Calculated properties

| Compound | Case | Functional | Remark | ²⁷Al isotropic hyperfine coupling constant [MHz] | ²⁷Al dipolar hyperfine coupling b (A_∥ = a_iso + 2b) [MHz] |
|---|---|---|---|---|---|
| w-AlN | V(Al)-V(N) associate, charge +3, spin 3/2, about Cs symmetry, nucleus: Al with 4 N at 1.87 to 1.88 Å, 1.88 Å from the atom with the most spin, mean of 2 alike | DD-PBE0 on HSE06 geometries | a state with opposed spins is lower; the ground state is unsure; the isotropic part lacks core polarization | -9.62 | 0.47 |